orthorhombic Cu$_2$GeTe$_3$ (copper germanium telluride) (space group Imm2) / DFT-r2SCAN / density of states within about 0.2 eV of the Fermi level 0.154 states/eV per atom
tetragonal SrMgAgSn$_2$ (space group I$\bar{4}$m2), ε_[001] = +3%, uniaxial / DFT-HSE06 / density of states within about 0.2 eV of the Fermi level 0.198 states/eV per atom / energy relative to the unstrained cell 5.980 meV/atom / uniaxial stress, positive in tension 2.338 GPa
cubic MgPd$_2$Cd (space group Fm$\bar{3}$m) / DFT-r2SCAN / density 8.860 g/cm³ / mean distance to the nearest neighbour 2.771 Å / lattice constant a 6.399 Å / mean distance from the Cd site to its 8 nearest neighbours 2.771 Å
TiMo2Co (space group Imm2) / HSEsol / net magnetic moment 0.40 μB per atom
In5AlSb3As3 (space group P3m1) / PET-OMat-S (machine-learned potential) / elastic constant C44 19.03 GPa / Poisson's ratio (Hill average) 0.292 / Vickers hardness (empirical estimate) 3.078 GPa / longitudinal speed of sound in a polycrystal 3.668 km/s / transverse speed of sound in a polycrystal 1.987 km/s / elastic Debye temperature 208.1 K
monoclinic WCu$_4$ (space group C2/m) / MACE-MPA-0 (machine-learned potential) (remark: doubtful) / volume 13.1 Å³ per atom
wurtzite aluminium arsenide (space group P6$_3$mc), ε_[0001] = -2.4%, uniaxial / PBEsol on HSE06 bands+SOC / electron mobility at 300 K (mean over directions) 316.0 cm²/(V s) / electron mobility at 300 K (along the stress) 119.1 cm²/(V s) / electron mobility at 300 K (across the stress, on average) 414.5 cm²/(V s) / hole mobility at 300 K (mean over directions) 262.5 cm²/(V s) [expt.: unstrained AlAs (cubic, F-43m): electron mobility = 180 cm²/(V s) (300 K); unstrained AlAs (zincblende, F-43m): hole mobility = 105 cm²/(V s)]
hexagonal Mo$_3$Rh$_2$Co (space group P$\bar{6}$m2), at 4 GPa / DFT-r2SCAN / density of states within about 0.2 eV of the Fermi level 0.931 states/eV per atom / spin polarisation near the Fermi level -5.03 % / largest spin moment on one atom 1.183 μB
rhombohedral CsScSe$_2$ (space group R$\bar{3}$m), lattice parameters set to CsScS$_2$ values / DFT-HSE06 / calculated smallest direct gap 2.934 eV
FeNi2Ge (space group Fm-3m) / HSEsol / density of states within about 0.2 eV of the Fermi level 0.322 states/eV per atom / spin polarisation near the Fermi level -13.70 % / shear modulus (Hill average) 49.59 GPa / Young's modulus (Hill average) 137.6 GPa / elastic constant C11 220.9 GPa / elastic constant C12 195.7 GPa
hexagonal Ta$_4$NbVN$_6$ (space group P$\bar{6}$) / DFT-r2SCAN (remark: doubtful) / resistivity at 300 K 28.1 μΩ cm
MgIn2SnN4 (space group I-42m) / DFT-PBEsol / bulk modulus 131 GPa